Computed values

When YTlFr₂Br₆ (Fm3̄m) is calculated with r2SCAN+rVV10, the nearest neighbours (Y–Br) is 2.77 Å, the nearest neighbours (Tl–Br) is 3.12 Å and the nearest neighbours (Fr–Br) is 4.17 Å.
When K4GdNp3O12 (C2/m) is calculated with r2SCAN+U, the nearest neighbours (Np–O) is 1.98 Å, the nearest neighbours (Gd–O) is 2.28 Å and the nearest neighbours (K–O) is 2.99 Å.
When Al₂Nb₃ (P4/mbm) is calculated with DFT (r2SCAN), the nearest neighbours (Al–Al) is 2.49 Å and the nearest neighbours (Nb–Al) is 2.64 Å.
We ran r2SCAN+U+rVV10 on RbTl2TiI6 (P1) and found that its nearest neighbours (Ti–I) is 2.82 Å, its nearest neighbours (Tl–I) is 3.42 Å and its nearest neighbours (Rb–I) is 3.48 Å.